{"formula": "the aqueous cleavage of the Ti-O bond of Ti(OH)2F-OTi(OH)3 (a cluster model of TiO2) by acid hydrolysis with H3O⁺", "case": "3 further explicit waters, etchant at 1 mol/L, hydrolysis", "xc": "PBE0-D3(BJ)/SMD//B3LYP-D4", "remark": "this method missed its lab check; includes the metal's uptake of water; the metal may hold too few waters; forms with a further bridge, which can be much lower, were left out", "Gibbs energy of the reactant complex relative to the separated reactants (25 °C) [kJ/mol]": -1.7, "Gibbs energy of the transition state relative to the separated reactants (Ti-O breaks, 25 °C) [kJ/mol]": 35.2, "Gibbs energy of the product complex relative to the separated reactants (25 °C) [kJ/mol]": 26.8}
{"formula": "the aqueous cleavage of the Si-Si bond of SiH2-SiH2 in the ring SiH2(SiH2)3 (a cluster model of amorphous silicon) by water", "case": "3 further explicit waters, in pure water, direct path with no adduct", "xc": "ωB97M-V/SMD//B3LYP-D4", "remark": "this method missed its lab check", "Gibbs energy of the reactant complex relative to the separated reactants (25 °C) [kJ/mol]": 20.6, "Gibbs energy of the first transition state relative to the separated reactants (Si-O forms, Si-Si breaks and H transfer, 25 °C) [kJ/mol]": 89.1, "Gibbs energy of the intermediate relative to the separated reactants (with the bond broken and a new group on the center, 25 °C) [kJ/mol]": 60.6, "Gibbs energy of the second transition state relative to the separated reactants (2 H transfers, 25 °C) [kJ/mol]": 61.6, "Gibbs energy of the product complex relative to the separated reactants (25 °C) [kJ/mol]": -93.3}
{"formula": "Y–O bond cleavage in YF2(H2O)-OY(OH)2(H2O) (a cluster model of Y2O3) by H2O2 in aqueous solution with the reagent's O–O bond left intact", "case": "3 additional explicit H₂O, etchant at 1 mol L⁻¹, path starting with binding of the new group at the metal center", "xc": "ωB97M-V/C-PCM//B3LYP-D4", "remark": "this method missed its lab check; includes the metal's uptake of water; the metal may hold too few waters; forms with a further bridge, which can be much lower, were left out", "Gibbs energy of the reactant complex relative to the separated reactants (25 °C) [kJ/mol]": -82.4, "Gibbs energy of the first transition state relative to the separated reactants (Y-O forms and H transfer, 25 °C) [kJ/mol]": -75.7, "Gibbs energy of the intermediate relative to the separated reactants (with the bond whole and a new group other than water on the metal, 25 °C) [kJ/mol]": -149.2, "Gibbs energy of the second transition state relative to the separated reactants (Y-O forms and Y-O breaks, 25 °C) [kJ/mol]": -97.2, "Gibbs energy of the product complex relative to the separated reactants (25 °C) [kJ/mol]": -93.4}
{"formula": "aqueous-phase Si–C scission by OH⁻ in the Si(OH)3-CH2Si(OH)3 cluster model of SiC or SiCO", "case": "with 3 extra explicit water molecules and 1 M etchant, via an associative route", "xc": "PBE0-D3(BJ)/SMD//B3LYP-D4", "remark": "this method missed its lab check", "Gibbs energy of the reactant complex relative to the separated reactants (25 °C) [kJ/mol]": -15.8, "Gibbs energy of the first transition state relative to the separated reactants (Si-O forms and H transfer, 25 °C) [kJ/mol]": 31.9, "Gibbs energy of the intermediate relative to the separated reactants (adduct, 25 °C) [kJ/mol]": 18.3, "Gibbs energy of the second transition state relative to the separated reactants (Si-C breaks and H transfer, 25 °C) [kJ/mol]": 91.3, "Gibbs energy of the product complex relative to the separated reactants (25 °C) [kJ/mol]": -97.6}
{"formula": "reaction in which Br2 in water oxidizes the gallium–phosphorus bond of the GaP model cluster Ga(OH)2(H2O)-PH2", "case": "with 3 extra water molecules treated explicitly, 1 mol L⁻¹ etchant, oxidation via a multistep mechanism", "xc": "r2SCAN-D4/SMD//B3LYP-D4", "remark": "this method missed its lab check; includes the metal's uptake of water; the metal may hold too few waters", "Gibbs energy of the reactant complex relative to the separated reactants (25 °C) [kJ/mol]": -0.1, "Gibbs energy of the first intermediate relative to the separated reactants (with the bond whole and no new group other than water on the metal after the oxidant has split, 25 °C) [kJ/mol]": -143.6, "Gibbs energy of the second intermediate relative to the separated reactants (with the bond whole and no new group other than water on the metal after the oxidant has split, 25 °C) [kJ/mol]": -171.1, "Gibbs energy of the third intermediate relative to the separated reactants (with the bond whole and a new group other than water on the metal after the oxidant has split, 25 °C) [kJ/mol]": -177.0, "Gibbs energy of the fourth transition state relative to the separated reactants (Ga-P breaks, 25 °C) [kJ/mol]": -164.2, "Gibbs energy of the product complex relative to the separated reactants (25 °C) [kJ/mol]": -281.3}
{"formula": "cleavage of the Sn–O bond by HF in water for the Sn(OH)3-OSn(OH)3 cluster model of SnO2", "case": "1 further explicit water, etchant at 1 mol/L, a path on which the metal first binds the new group", "xc": "LC-ωPBE-D3(BJ)/SMD//B3LYP-D4", "remark": "this method missed its lab check; includes the metal's uptake of water; the metal may hold too few waters; forms with a further bridge, which can be much lower, were left out", "Gibbs energy of the reactant complex relative to the separated reactants (25 °C) [kJ/mol]": -3.7, "Gibbs energy of the first transition state relative to the separated reactants (Sn-F forms and H transfer, 25 °C) [kJ/mol]": 2.8, "Gibbs energy of the intermediate relative to the separated reactants (with the bond whole and a new group other than water on the metal, 25 °C) [kJ/mol]": -57.7, "Gibbs energy of the second transition state relative to the separated reactants (Sn-O breaks, 25 °C) [kJ/mol]": -3.3, "Gibbs energy of the product complex relative to the separated reactants (25 °C) [kJ/mol]": -4.7}
{"formula": "aqueous-phase reaction of F⁻ with SiH3–OSiH3 (HSQ cluster model) that breaks the Si–O bond", "case": "with 3 extra explicit water molecules and 1 M etchant, via an associative route", "xc": "ωB97M-V/C-PCM//B3LYP-D4", "remark": "this method missed its lab check", "Gibbs energy of the reactant complex relative to the separated reactants (25 °C) [kJ/mol]": 43.9, "Gibbs energy of the intermediate relative to the separated reactants (adduct, 25 °C) [kJ/mol]": 16.7, "Gibbs energy of the product complex relative to the separated reactants (25 °C) [kJ/mol]": 33.2}
{"formula": "breaking of the Si-O bond in a cluster model of SiO2, SiF3-OSiF3, on reaction with HF2⁻ in the aqueous phase", "case": "with 3 extra explicit water molecules and 1 M etchant, via an associative route", "xc": "r2SCAN-D4/SMD//B3LYP-D4", "remark": "this method missed its lab check", "Gibbs energy of the reactant complex relative to the separated reactants (25 °C) [kJ/mol]": 2.7, "Gibbs energy of the first intermediate relative to the separated reactants (adduct, 25 °C) [kJ/mol]": -26.0, "Gibbs energy of the second transition state relative to the separated reactants (Si-F forms and 4 H transfers, 25 °C) [kJ/mol]": -7.8, "Gibbs energy of the second intermediate relative to the separated reactants (adduct, 25 °C) [kJ/mol]": -52.9, "Gibbs energy of the third transition state relative to the separated reactants (Si-O breaks, 25 °C) [kJ/mol]": -25.3, "Gibbs energy of the third intermediate relative to the separated reactants (adduct, 25 °C) [kJ/mol]": -37.8}
{"formula": "Si–N bond cleavage by F⁻ in the silicon nitride cluster model Si(NH2)3-NHSiF3 in aqueous solution", "case": "with 3 extra explicit water molecules and 1 M etchant, via an associative route", "xc": "r2SCAN-D4/SMD//B3LYP-D4", "remark": "this method missed its lab check", "Gibbs energy of the reactant complex relative to the separated reactants (25 °C) [kJ/mol]": 18.1, "Gibbs energy of the first transition state relative to the separated reactants (Si-F forms, 25 °C) [kJ/mol]": 48.9, "Gibbs energy of the intermediate relative to the separated reactants (adduct, 25 °C) [kJ/mol]": 32.0, "Gibbs energy of the second transition state relative to the separated reactants (Si-N breaks, 25 °C) [kJ/mol]": 70.6, "Gibbs energy of the product complex relative to the separated reactants (25 °C) [kJ/mol]": 7.8}
{"formula": "aqueous cleavage of the Si-O bond of Si(OH)-O at a corner of the cage Si4O6, whose other corners bear H (a cluster model of SiO2) by HF with H3O⁺", "case": "with 3 extra water molecules treated explicitly, 1 mol L⁻¹ preassembled etchant, via an associative pathway", "xc": "LC-ωPBE-D3(BJ)/SMD//B3LYP-D4", "remark": "this method missed its lab check", "Gibbs energy of the reactant complex relative to the separated reactants (25 °C) [kJ/mol]": 35.2, "Gibbs energy of the first transition state relative to the separated reactants (Si-F forms and H transfer, 25 °C) [kJ/mol]": 50.4, "Gibbs energy of the intermediate relative to the separated reactants (adduct, 25 °C) [kJ/mol]": 45.2, "Gibbs energy of the second transition state relative to the separated reactants (Si-O breaks and H transfer, 25 °C) [kJ/mol]": 44.4, "Gibbs energy of the product complex relative to the separated reactants (25 °C) [kJ/mol]": -52.2}
{"formula": "breaking of the Si-O bond in a cluster model of SiO2, Si(OH)3-OSi(OH)3, on reaction with HF2⁻ in the aqueous phase", "case": "no further explicit waters, etchant at 1 mol/L, associative path", "xc": "ωB97M-V/C-PCM//B3LYP-D4", "remark": "this method missed its lab check; with so few waters the separated reactants lie too high, so the etchant seems too reactive", "Gibbs energy of the reactant complex relative to the separated reactants (25 °C) [kJ/mol]": -18.5, "Gibbs energy of the first transition state relative to the separated reactants (Si-F forms, 25 °C) [kJ/mol]": 16.2, "Gibbs energy of the intermediate relative to the separated reactants (adduct, 25 °C) [kJ/mol]": 0.8, "Gibbs energy of the second transition state relative to the separated reactants (Si-O breaks and H transfer, 25 °C) [kJ/mol]": 25.2, "Gibbs energy of the product complex relative to the separated reactants (25 °C) [kJ/mol]": -2.4}
{"formula": "In-P bond breaking by acid hydrolysis (H3O⁺, aqueous) in the In(OH)2(H2O)-PH2 cluster model of InP", "case": "3 more waters included explicitly, 1 mol dm⁻³ etchant, proceeds by hydrolysis", "xc": "LC-ωPBE-D3(BJ)/SMD//B3LYP-D4", "remark": "this method missed its lab check; includes the metal's uptake of water; the metal may hold too few waters", "Gibbs energy of the reactant complex relative to the separated reactants (25 °C) [kJ/mol]": -29.5, "Gibbs energy of the first transition state relative to the separated reactants (H transfer, 25 °C) [kJ/mol]": 49.0, "Gibbs energy of the intermediate relative to the separated reactants (with the bond whole and no new group other than water on the metal, 25 °C) [kJ/mol]": -8.9, "Gibbs energy of the second transition state relative to the separated reactants (In-P breaks, 25 °C) [kJ/mol]": 9.2, "Gibbs energy of the product complex relative to the separated reactants (25 °C) [kJ/mol]": 1.4}